DFT results

At the r2SCAN+rVV10 level, CdInGaTe4 (space group I-4) shows a largest principal effective mass of holes of 0.58 m₀, a splitting between the top two valence bands at the VBM of 0.00 eV, a closest approach in energy of the next band to the lowest conduction band in the vicinity of the CBM of 1.18 eV, a minimum splitting between the top two valence bands near the VBM of 0.00 eV, a splitting between the spin-up and spin-down conduction band minima of 0.00 eV and a magnitude of the exchange splitting of the valence band edge of 0.00 eV.
At the r²SCAN level, Cr2TlNaO8 (space group I-4) shows a largest principal effective mass of holes of 4.21 m₀, a density of states effective mass of holes mdh of 7.56 m₀, a splitting between the top two valence bands at the VBM of 0.37 eV and a minimum splitting between the top two valence bands near the VBM of 0.05 eV.
At the r2SCAN+rVV10 level, Na2CuSb (space group Cmcm) shows a largest principal effective mass of holes of 1.13 m₀, a splitting between the top two valence bands at the VBM of 0.41 eV, a closest approach in energy of the next band to the lowest conduction band in the vicinity of the CBM of 0.03 eV, a minimum splitting between the top two valence bands near the VBM of 0.17 eV and a maximum electron or hole effective mass over all directions of 1.13 m₀.
According to r²SCAN, GaZnON (space group Pmc2_1) has a largest principal effective mass of holes of 25.82 m₀, a density of states effective mass of holes mdh of 3.19 m₀, a splitting between the top two valence bands at the VBM of 0.31 eV, a minimum splitting between the top two valence bands near the VBM of 0.08 eV and an average effective mass of the heavier carrier of 1.01 m₀.